Within r2SCAN, a pair of substitutional aluminum (replacing iridium) and interstitial hydrogen atoms in Ir (Fm$\bar{3}$m) (separated by 3.31 Å, 3 host atoms adjacent to both, 6 Ir around H, 108-site supercell) is found to have a change in relaxation volume upon pair formation of 0.0 Å^3, a maximum host-atom displacement of 0.04 angstrom, a QTAIM atomic charge q(Al) of 2.24 e, a d$_{min}$(Al-Ir) of 2.71 angstrom, an off-center displacement of Al of 0.01 angstrom and a QTAIM atomic charge q(H) of 0.01 e.
A pair of substitutional manganese (replacing copper) and interstitial hydrogen atoms in Cu (Fm$\bar{3}$m) (108-site cell, d$_{pair}$ = 4.01 Å, 1 host neighbor in common, CN(H–Cu) = 6) was studied in r2SCAN, where its change in relaxation volume upon pair formation equals 0.1 Å^3, its maximum host-atom displacement equals 0.05 angstrom, its QTAIM atomic charge q(Mn) equals 0.72 e, its d$_{min}$(Mn-Cu) equals 2.54 angstrom, its off-center displacement of Mn equals 0.02 angstrom and its QTAIM atomic charge q(H) equals -0.28 e.